| Compound | Space group | Method | Remark | Formation energy [eV/atom] |
|---|---|---|---|---|
| BiTaSe4 | Cmmm | PBEsol | - | -0.32 |
| Ge3SSeTe | Imm2 | PBE | - | -0.15 |
| Mg2ZrGeO6 | Pmm2 | LDA | doubtful: it includes the strain energy of another functional's geometry | -2.67 |
| Sr2CoAg | P4/mmm | r2SCAN | doubtful: it includes the strain energy of another functional's geometry | 0.21 |
| InNbO4 | Cmc2_1 | PBE | - | -2.17 |
| Ta2WMoSe8 | P3m1 | r2SCAN | doubtful: it includes the strain energy of another functional's geometry | -0.77 |
| CsPbSnCl5 | Fmmm | r2SCAN | doubtful: it includes the strain energy of another functional's geometry | -1.54 |
| Hf3TaC4 | P4/mmm | PBEsol | - | -0.94 |
| GeSc2S2Te2 | R3m | r2SCAN | doubtful: it includes the strain energy of another functional's geometry | -0.57 |
| Ba2ZrTiO6 | Amm2 | WC | - | -3.45 |
| TiGe3O8 | C2/m | MACE-MPA-0 (machine-learned potential) | - | -2.12 |
| Hg2PBr | P3m1 | PBE | - | 0.02 |